## (101) Al₄Cu₂Fe surface (space group I4/mmm, No. 139), 3.8 Å thin film
WC results
density of states within about 0.2 eV of the Fermi level: 0.548 states/eV per atom

## CoRu₅NbTa₃ (space group Cm, No. 8)
DFT-r2SCAN results
mean distance from Nb to its 8 nearest neighbours: 2.639 Å
mean distance from Ta to its 8 nearest neighbours: 2.692 Å

## NbSi (space group P2₁3, No. 198)
TM results
density of states within about 0.2 eV of the Fermi level: 0.491 states/eV per atom

## Ga₅PdLa (space group P4/mmm, No. 123), neutral Cᵢ center, supercell of 28 atoms
r²SCAN+SOC results
density of states within about 0.4 eV of the Fermi level: 0.333 states/eV per atom